When beta-InSe (#194) (-4.5% (0001) biaxial strain) is calculated with PBE+D3(BJ), the lowest optical-branch frequency at the BZ center (negative for an imaginary mode) is 20.01 cm^-1.
We ran MACE-MPA-0 (machine-learned potential) on tetragonal Sr2ZrPbO6 (#83) and found that its lowest optical-branch frequency at the BZ center (negative for an imaginary mode) is -51.08 cm^-1.